DFT results

rev-vdW-DF2 gives the (110) surface plane of RuCuAl₂ in Fm3̄m, #225 (8.4 Å thick) a WF of 4.91 eV.
PBEsol gives the (100) surface plane of CaPdGa₂Ge in I4mm, #107 (8.2 Å thick) a surface energy per unit area of 0.99 J/m².